At the RPBE ΔSCF on r2SCAN+rVV10 geometries level, a C atom (in C6H18N3Ti; bonded to 3 H and C; one of 2 alike) of the adsorbed product of the step N-Ti(NEtMe)3* + NH3 → N-Ti(NH2)(NEtMe)2* + HNEtMe (earlier: Ti(NEtMe)4 binds at N-H and loses NEtMe as HNEtMe) on TiN(111), with a full layer of NH in the places of the next N (coverage 1.08 per nm²) (remark: not checked against measurements; an idealized termination; the product may have lower forms; the hole is probably overscreened in this small cell; a charge-transfer final state, so the main line may lie higher) shows a core-level C 1s binding-energy shift (relative to C bonded to 3 H and C in gaseous Ti(NEtMe)4, after adding the adsorbate-free surface's work function) of -1.81 eV.
At the PBEsol on r2SCAN+rVV10 geometries level, a free-standing (001) film of 6 cation layers cut from polar orthorhombic (Pca21) ZrO2 (polar axis c, 1×2 cell, with 2 × (OH⁻ added on the positive face and H⁺ added on the negative face), doped with 1 Sn for Zr per 53 Å² cell, dopants in the outermost cation layer at the polarization's positive face) (remark: not checked against measurements; sensitive to the arrangement of H) shows a change on doping in the vacuum-level step (polarization's positive face minus polarization's negative face) of 0.02 eV.
According to r²SCAN, a Zn atom (bonded to 4 O; 2.44 Å from the defect) at interstitial H (charge +1; as a hydroxyl; nearest metals Ga at 2.4 Å, Zn at 2.4 Å, Zn at 2.6 Å, In at 2.6 Å and In at 2.7 Å) in amorphous phase of In-Ga-Zn-O with 3:2:1 cation stoichiometry (remark: such values missed their lab check; a learned potential made the glass; the sign means little, as η is near 1) has a quadrupole coupling C_Q of ⁶⁷Zn of -25.5 MHz and a field-gradient asymmetry η of 0.94.
According to LDA on PBEsol geometries, randomly placed Ta atoms on Zr sites in ZrN (Fm-3m) (2.9 per 100 lattice sites, or 6% of the Zr sites) has a density of states at the Fermi level of 0.30 states/(eV atom).
According to r2SCAN on an unrelaxed geometry taken from a crystal, gaseous Cr(C16H22Si2) (C16H22Si2 has SMILES C[Si](C)(c1ccccc1)[Si](C)(C)c1ccccc1) (from the crystal with space group Pnma, 4 formula units per primitive cell) has an energy of the S = 1 state relative to the S = 0 state of 122 kJ/mol and an energy of the S = 2 state relative to the S = 0 state of 325 kJ/mol.
According to r²SCAN, Cu substituting for Al at the coincidence interface of RuAl(110) with Ti(0001) (one solute atom per 1.26 nm², matched at 10:18 surface cells, rotated by 5.3°, Ti strained by -2.2% and -4.2%) (remark: not checked against measurements; an idealized interface, with no sites tried inside the Ti; a lower structure may exist; a lower, rearranged form isn't counted; the conductor would break within itself first) has a free-surface segregation energy from a substitutional site in bulk RuAl (negative if bound) (solute on the RuAl fracture surface) of -0.30 eV.
According to r²SCAN, Ba on Si's site in diamond cubic Si (Fd-3m) (charge +1, 1 unpaired electron, Ba relaxed off the site) has a distance from Ba to Si (the 2 nearest Si among the neighbors of Ba and of its starting site) of 3.00 Å, a distance from Ba to Si (the 3rd nearest Si among the neighbors of Ba and of its starting site) of 3.12 Å and a distance from Ba to Si (the 4th nearest Si among the neighbors of Ba and of its starting site) of 3.14 Å.
According to RPBE//rev-vdW-DF2, Cl adatom on the Al-terminated (100) surface of NiAl (remark: the same calculation in rev-vdW-DF2 missed its lab check) has an adsorption energy (negative if bound) of -3.88 eV and a formation energy (against HCl(g) and H2(g)) of -1.68 eV.
According to r²SCAN, an O atom (bonded to 3 In and 1 Ga; 2.58 Å from the defect) at an O vacancy holding two H (charge +2; as one H on metal and a hydroxyl; the missing O was bonded to 2 In and 1 Ga; nearest metals Ga at 1.9 Å, In at 2.2 Å, In at 2.2 Å, In at 3.4 Å and In at 3.7 Å) in amorphous In-Ga oxide (In:Ga = 2:1) (remark: not checked against measurements; a learned potential made the glass; without the cell's charged background, about 0.2 eV higher per unit of positive charge; with the core hole its sign may differ) has an initial-state O 1s binding-energy shift (relative to its element's mean in the defect-free film) of 0.74 eV and an initial-state O 1s binding-energy shift (relative to the same atom without the defect) of 0.39 eV.
According to GGA-PBEsol, Zn at the Σ7 (321)[-111] symmetric tilt grain boundary in fcc Rh (one solute atom per 0.81 nm²) (remark: only its sign in r2SCAN was checked against measurements) has a Rice-Wang change in the work of separation per solute atom (negative if embrittling) (solute at its most stable site on either fracture surface) of -0.91 eV.
At the PBEsol at r2SCAN's lattice level, N_P-H_i in gallium phosphide (GaP) (charge +1, C3v symmetry, local vibrational mode: the highest of 4, mainly a stretch of N-H) shows a harmonic wavenumber (64-site cell, one k-point) of 3238 cm-1.
At the LAK on r2SCAN geometries level, an In atom (bonded to 5 O; to 6 O without the defect; 2.80 Å from the defect) at interstitial H (charge -1; as a hydroxyl; nearest metals Zn at 2.5 Å, Zn at 2.7 Å, In at 2.8 Å, In at 2.8 Å and In at 3.0 Å) in amorphous indium-zinc oxide (1:1 In:Zn) (remark: such values missed their lab check, which had only other elements; a learned potential made the glass; it may ionize in a larger cell; metals trap two of the electrons, and in HSE06 such forms are almost never as stable as charge +1) shows a quadrupole coupling C_Q of ¹¹⁵In of 206 MHz.
According to r2SCAN ΔSCF on r2SCAN+rVV10 geometries, a surface Al atom (bonded to 3 O, and to O of the adsorbate; 0.2 Å below the adsorbate-free surface's top heavy atom) beside intact adsorbed EtOH on bare a-Al2O3 surface (coverage 0.90 × 10¹⁴ cm⁻²) (remark: one small patch, and a learned potential made the glass; its calibration, in a metal, may not carry over; at best metastable, as a reacted form is lower) has a core-level Al 2p3/2 binding energy (from the vacuum level of the adsorbate-free surface, calibrated to one measured line) of 79.50 eV.
According to HISS + transition-state theory with a kT/h prefactor, an S vacancy near the interface of amorphous HfO2 on monolayer WS2 (1.5 Å into the monolayer WS2 from interface 2, total charge +1, reaction: H in the S vacancy → the vacancy + H on a nearby anion) (remark: one path at one site in one model; the products have a lower arrangement; not checked against measurements) has a log10 of the zero-point-corrected reverse rate per second (at 125 °C) of -20.9 and a log10 of the zero-point-corrected reverse rate per second (at 400 °C) of -6.9.
According to HSE, a Sc_Dy center in dysprosium oxide (Dy2O3) (Ia-3, cubic) (Wyckoff site 8a, coordination number 6 with O ligands, mean distance 2.28 Å, each chemical potential equal to the energy per atom of the pure element) (remark: a hybrid suits this metal reservoir poorly; the guest's 4f shell is frozen; not checked against measurements) has a formation energy with Fermi level in mid gap of -0.21 eV, a most stable charge with Fermi level in mid gap of 0.00 e and a formation energy with Fermi level at valence band top (charge 0) of -0.21 eV.
At the r2SCAN molecular dynamics level, the recoil ejection of HfCl(OH2) from the surface of amorphous HfO2 with 6.7 OH per nm², then modified (added HCl: 3.3 per nm²) (kick along the outward normal to the group fragment of 1 Hf, 1 Cl, 1 O and 2 H as a whole, which has 5 Hf-O bonds to the surface and whose Hf lies 2.37 Å below the highest atom, 1.19 nm² cell at 0 K, one trajectory after a recoil of 11.6 eV, the departing fragment being the kicked atoms with any ligands that hung on them, less any that have broken away) (remark: may be off, as the trajectory didn't conserve energy well; a learned potential made the glass) shows a force pulling the departing fragment back (at 17.8 fs) of 6.12 eV/Å, a force pulling the departing fragment back (at 37.3 fs) of 6.74 eV/Å, a force pulling the departing fragment back (at 61.3 fs) of 3.80 eV/Å, a force pulling the departing fragment back (at 94.3 fs) of 3.34 eV/Å, a force pulling the departing fragment back (at 140.8 fs) of 0.68 eV/Å and a force pulling the departing fragment back (at 206.8 fs) of -0.70 eV/Å.
According to r²SCAN, tetragonal (P42/nmc) ZrO2:Be with Be at a cation-site fraction of 3.12% and compensating V_O at an O-site fraction of 1.56% (ε_xx = ε_yy = 0% referred to the polar phase's (111) plane, this phase's own lowest-energy orientation, one SQS realization, Zr31BeO63) (remark: the same calculation in r2SCAN+rVV10 missed its lab check) has an energy relative to the polar Pca21 film of -1.1 meV per formula unit.
According to r²SCAN, an O atom (bonded to 2 Ga and 1 Zn; 2.55 Å from the defect) at an O vacancy with one H 2.5 Å away (charge -1; as H on metal; the missing O was bonded to 1 Ga and 3 Zn; the metals nearest to the vacant site are Ga at 1.6 Å, Zn at 1.6 Å, Zn at 1.7 Å, Zn at 2.5 Å and Ga at 3.2 Å) in amorphous gallium-zinc oxide (1:5 Ga:Zn) (remark: not checked against measurements; a learned potential made the glass; metals trap two of the electrons, and in HSE06 such forms are almost never as stable as charge +1; without the cell's charged background, about 0.2 eV higher per unit of positive charge; with the core hole its sign may differ) has an initial-state O 1s binding-energy shift (relative to its element's mean in the defect-free film) of -0.48 eV and an initial-state O 1s binding-energy shift (relative to the same atom without the defect) of -0.61 eV.
At the HSE06+D3(BJ) level, a V_O–H pair near the amorphous Al2O3/1L MoS2 heterointerface (1.5 Å deep in a-Al2O3, measured from interface 1) (remark: one site in one model; includes a wider rearrangement of the stack; a lower structure may be missing; not checked against measurements) shows a binding energy (positive if bound) relative to interstitial H 6.5 Å into the amorphous Al2O3 (Fermi level at the CBM of monolayer MoS2) of 0.47 eV.
According to r2SCAN on HSE06 geometries, Tc on Ge's site in rutile GeO2 (P42/mnm) (charge +1, spin 1, about C2h symmetry, nucleus: O with 2 Ge at 1.88 to 1.92 Å and 1 Tc at 1.94 Å, 1.94 Å from the atom with the most spin, mean of 2 alike) (remark: the ground state is unsure; in a test radical the isotropic part was over 25% off the all-electron value) has an isotropic ¹⁷O hyperfine coupling a of -5.88 MHz and an axial ¹⁷O hyperfine coupling b (A∥ = a + 2b) of -5.19 MHz.
At the rev-vdW-DF2 level, the reaction Al(CH3CH(CH2)CH3)2(Cp)* → Al(CH3CH(CH2)CH3)(Cp)* + CH3CH(CH2)CH3* on Al-terminated D023-ZrAl3(110) (remark: this method puts whole depositions too far uphill) shows a reaction energy (each species adsorbed separately) of -0.47 eV.
According to r²SCAN, B_C-H_i in 4H-SiC (k configuration on the C sublattice, M(q = -1) = 1 μ_B, M(q = -2) = 0 μ_B) (remark: one charge is never the lowest (negative U); the pair isn't bound at some charges; one vibration describes it poorly; from an extrapolated curve; such barriers missed their lab check, and real ones can be far lower) has a Marcus capture barrier (electron capture at charge -1) of 0.08 eV.
According to HSE, a near-interface Ge vacancy in SiO2/Si0.5Ge0.5(001) (Si0.5Ge0.5 pseudomorphic to Si) (2.0 Å from interface 2 on the Si0.5Ge0.5 side, at a site with 1 Ge and 3 Si nearest neighbours) (remark: one site in one model; one charge is only metastable; the defect moves or rebonds away from this site; includes a wider rearrangement of the stack; not converged with the cell's size; this method missed its lab check) has a transition level above valence band of amorphous SiO2 (+1/0) of 3.68 eV, a transition level below conduction band of amorphous SiO2 (+1/0) of 3.80 eV, a transition level above valence band of Si0.5Ge0.5 (0/-1) of 1.04 eV, a transition level below conduction band of Si0.5Ge0.5 (0/-1) of -0.30 eV, a transition level above valence band of amorphous SiO2 (0/-1) of 5.72 eV and a transition level below conduction band of amorphous SiO2 (0/-1) of 1.75 eV.
According to r2SCAN on HSE06 geometries, Ga_Si-S_O in alpha-quartz SiO2 (P3221, trigonal) (+2 charge state, S = 1/2, symmetry close to C1) has a net spin on all the Ga atoms of 0.00 electrons, a net spin on all the O atoms of 0.30 electrons, a net spin on all the S atoms of 0.69 electrons and a net spin on all the Si atoms of 0.00 electrons.